First-principles data

Q: What does r2SCAN+rVV10 give for one Ar atom in amorphous SiO2 of low density (at one cell's lowest site, centred 3.39 Å from the nearest atom of the undisturbed glass, closest contact Ar to O 3.40 Å, at rest) (remark: the glass is a bond-switching model)?
A: The rigid-host harmonic ω_max of the guest is 50 cm-1 and the 2nd highest harmonic normal-mode frequency of the gas species with the glass network fixed is 20 cm-1.